| Crystal | Symmetry | Case | Theory | Result |
|---|---|---|---|---|
| trigonal Sr2RuGa6 | P-3, no. 147 | point defect In_Ga, 1 in every 18 substituted | r2SCAN meta-GGA | unit cell dimension a 6.056 Å; unit cell dimension c 5.856 Å; average distance from the dopant site to its 3 nearest neighbors 2.795 Å; atomic volume change ΔΩ/Ω_0 1.708 % |
| AgZn2MnS4 | I-42m | Se substituting for S, 1 in 16 | DFT (PBEsol) | unit cell dimension a 5.350 Å; unit cell dimension c 11.15 Å; average distance from the dopant site to its 4 nearest neighbors 2.466 Å; atomic volume change ΔΩ/Ω_0 0.905 % |
| rhombohedral TiMoC2 | R-3m, no. 166 | vanadium substitutional on molybdenum, 1 in every 7 substituted | r2SCAN meta-GGA | unit cell dimension a 3.047 Å; unit cell dimension c 15.10 Å; average distance from the dopant site to its 6 nearest neighbors 2.128 Å; atomic volume change ΔΩ/Ω_0 -0.929 % |
| triclinic Sn3Si5C2Ge6 | P1, no. 1 | point defect Al_Sn (next to 1 C), 1 in every 6 substituted | DFT (PBEsol) | unit cell dimension a 3.812 Å; b 6.679 Å; unit cell dimension c 12.70 Å; average distance from the dopant atom to the nearest neighboring atom 1.995 Å; atomic volume change ΔΩ/Ω_0 -1.895 % |
| Li3VOF5 | P1 | Fe substituting for V, 1 in 4 | r2SCAN meta-GGA | unit cell dimension a 4.931 Å; b 4.935 Å; unit cell dimension c 5.148 Å; average distance from the dopant atom to the nearest neighboring atom 1.636 Å; atomic volume change ΔΩ/Ω_0 -0.149 % |
| monoclinic Ti2Nb4Ni9 | Cm, no. 8 | - | r2SCAN meta-GGA | unit cell dimension a 8.439 Å; b 11.04 Å; unit cell dimension c 5.963 Å; ρ 8.400 g/cm^3; mean nearest-neighbour distance 2.508 Å; conventional unit cell angle β 134.9 ° |
| monoclinic W4MoGe5Si5 | Cm, no. 8 | - | r2SCAN meta-GGA | unit cell dimension a 12.22 Å; b 4.622 Å; unit cell dimension c 8.002 Å |
| tetragonal InGa3P2Sb2 | P-4m2, no. 115 | - | HSE06 hybrid DFT | unit cell dimension a 4.174 Å; unit cell dimension c 11.83 Å; ρ 5.071 g/cm^3; mean nearest-neighbour distance 2.522 Å; average bond length from P to its 4 closest atoms 2.503 Å |